DFT results

Task: estimate the HSEsol result for Tl8MgSn7P8S32 (P1).
Answer: ΔHf -0.47 eV atom⁻¹

Q: What does r2SCAN+rVV10 give for TiMnSe5 (P2_1/m, no. 11)?
A: The atomic volume is 21.7 Å3/atom.

Q: What does r²SCAN give for a (001)-oriented surface of AlCl3 (aluminium trichloride) (C2/m, no. 12)?
A: The IP is 8.22 eV.

Q: What does r2SCAN+rVV10 give for BaPb2Cl6 (P-31m)?
A: The calculated bandgap is 3.99 eV.

Q: What does r²SCAN give for a (01-15)-oriented surface of rhombohedral elemental bismuth?
A: The vacuum work function is 4.20 eV.
Experimentally, Bi (R-3m) has a work function of 4.22 eV (photoelectric).

Task: estimate the r2SCAN+rVV10 result for the (102) surface of TiSeBr (P21/m).
Answer: surface energy γ 0.30 J m⁻²

Task: estimate the r2SCAN+rVV10 result for SiAs4Se8 (P-1, no. 2).
Answer: magnetic moment 0.00 μB/atom

Task: estimate the r²SCAN result for Sc8As4Se3 (C2/m, no. 12).
Answer: shear modulus 54 GPa and Young's modulus 132 GPa

Task: estimate the HSE06 result for GaScO3 (C2/m, no. 12).
Answer: calculated bandgap 5.31 eV

Q: What does r²SCAN give for a (0001)-oriented surface of NiMn3Zr2 (R-3m, no. 166)?
A: The surface energy γ is 2.35 J m⁻².

Q: What does r²SCAN give for a (101)-oriented surface of BePt7S8O32 (P-1, no. 2) (remark: may be polar)?
A: The surface energy γ is 0.62 J m⁻².

Task: estimate the r2SCAN+rVV10 result for CuY2Ge (Amm2, no. 38).
Answer: ΔHf -0.67 eV atom⁻¹

Task: estimate the PBEsol result for a (21-30)-oriented surface of Ni3Zr2Si (P6_3/mmc, no. 194) (no spin).
Answer: vacuum work function 4.05 eV

Task: estimate the r2SCANh result for K2CdO2 (Pbcn).
Answer: magnetic moment 0.00 μB/atom

Task: estimate the HSE06 result for Sr4GeN4 (C2/c, no. 15).
Answer: calculated bandgap 1.99 eV

Q: What does r²SCAN give for a (10-12)-oriented surface of GaZnLa (P6_3/mmc, no. 194)?
A: The vacuum work function is 3.00 eV.

Task: estimate the r²SCAN result for a (010)-oriented surface of IrTi3O (Cmcm, no. 63).
Answer: vacuum work function 3.59 eV

Task: estimate the PBEsol result for a (100)-oriented surface of θ-aluminum(III) oxide.
Answer: surface energy γ 0.76 J m⁻²
Experimentally, Al2O3 (phase not stated) has a mean surface energy of 0.905 J/m² (polycrystal).

Q: What does r²SCAN give for a (11-21)-oriented surface of SrGe4O9 (P321, no. 150)?
A: The surface energy γ is 0.86 J m⁻².

Task: estimate the r²SCAN result for a (100)-oriented surface of Pt2LaSi2 (P4/nmm, no. 129).
Answer: surface energy γ 1.27 J m⁻²

Q: What does r²SCAN give for Pt4Ce3 (R-3, no. 148)?
A: The ΔHf is -1.18 eV atom⁻¹.

Q: What does r²SCAN give for IrMn3Zr2 (R-3m, no. 166)?
A: The E_form of the lowest-energy stoichiometric antisite pair is 0.42 eV.

Task: estimate the r²SCAN result for Rh3Ca2 (Cmce, no. 64) (remark: the magnetic order is undecided).
Answer: maximum local magnetic moment 0.15 μ_B, μ_0M_s 0.03 T, spin polarization ratio at the Fermi energy (absolute value) 22 % and min(E_non-FM) − EFM 3 meV per magnetic atom

Task: estimate the r2SCANh result for Zn15PdO16 (Cm) (remark: the magnetic order is undecided).
Answer: magnetic moment 0.06 μB/atom